Computed values

Pt₆Ag₂Zn [Fmmm] by r2SCAN => density 17.36 g/cm³, mean distance to the nearest neighbour 2.754 Å, lattice constant a 3.906 Å, lattice constant b 11.77 Å, lattice constant c 12.08 Å, mean distance from Ag to its 12 nearest neighbours 2.805 Å
C₄N₂H₁₂Cl [P2₁/c] by r2SCAN => density 1.260 g/cm³, mean distance to the nearest neighbour 1.132 Å, lattice constant a 5.848 Å, lattice constant b 12.33 Å, lattice constant c 9.185 Å, β of the conventional cell 100.4 °
La₂Ni₄AsPN₂ [Amm2] by r2SCAN => density 7.595 g/cm³, mean distance to the nearest neighbour 2.165 Å, lattice constant a 6.848 Å, lattice constant b 3.664 Å, lattice constant c 11.27 Å, mean distance from As to its 6 nearest neighbours 2.409 Å
Mg₃HgO₂S₂ [C2] by r2SCAN => density 4.382 g/cm³, mean distance to the nearest neighbour 2.145 Å, lattice constant a 11.28 Å, lattice constant b 5.215 Å, lattice constant c 5.319 Å, β of the conventional cell 116.4 °
La₆HfSc₂ [Immm] by r2SCAN => density 6.354 g/cm³, mean distance to the nearest neighbour 3.443 Å, lattice constant a 4.963 Å, lattice constant b 10.73 Å, lattice constant c 10.81 Å, mean distance from Sc to its 12 nearest neighbours 3.585 Å
AlGaSb₂O₈ [P2] by r2SCAN => density 6.269 g/cm³, mean distance to the nearest neighbour 1.932 Å, mean distance from Ga to its 6 nearest neighbours 2.000 Å, mean distance from Al to its 6 nearest neighbours 1.930 Å
NbMo₃WAl [Cm] by r2SCAN => density 10.25 g/cm³, mean distance to the nearest neighbour 2.715 Å, lattice constant a 9.915 Å, lattice constant b 3.167 Å, lattice constant c 6.451 Å, β of the conventional cell 109.0 °
Ga2Al6P6BiSb [Cm] by r2SCAN => density 3.739 g/cm³, mean distance to the nearest neighbour 2.408 Å, lattice constant a 27.30 Å, lattice constant b 3.984 Å, lattice constant c 6.902 Å, β of the conventional cell 104.6 °
Li4SiGeS6 [Cm] by PBEsol => density 2.264 g/cm³, mean distance to the nearest neighbour 2.224 Å, lattice constant a 6.737 Å, lattice constant b 11.42 Å, lattice constant c 6.738 Å, β of the conventional cell 114.8 °
MoWOsTe₄ [P-1] by HSE06 => density 9.081 g/cm³, mean distance to the nearest neighbour 2.667 Å, lattice constant a 7.063 Å, lattice constant b 7.103 Å, lattice constant c 7.203 Å, mean distance from Mo to its 9 nearest neighbours 2.736 Å
MgCu₂SiTe₄ [Pmn2₁] by HSE06 => density 5.114 g/cm³, mean distance to the nearest neighbour 2.572 Å, lattice constant a 8.634 Å, lattice constant b 7.359 Å, lattice constant c 7.051 Å, mean distance from Te to its 4 nearest neighbours 2.636 Å
W₃SiGe₅ [C2] by r2SCAN => density 11.77 g/cm³, mean distance to the nearest neighbour 2.616 Å, lattice constant a 4.763 Å, lattice constant b 8.274 Å, lattice constant c 6.753 Å, β of the conventional cell 90.26 °